Computed values

When O_i point defect near the interface of a-HfO2 on a-In3GaZn2O8 (in amorphous HfO2, 2.8 Å away from interface 1, relaxed coordination 3 × Hf + 1 × O in charge state +2 and 3 × Hf in charge state -2) is calculated with HISS (remark: one site in one model; the glass itself may hold the carrier; the defect moves or rebonds away from this site; the same calculation in HSE06 missed its lab check), the (+2/0) charge transition level above the VBM of amorphous In3GaZn2O8 is 0.10 eV.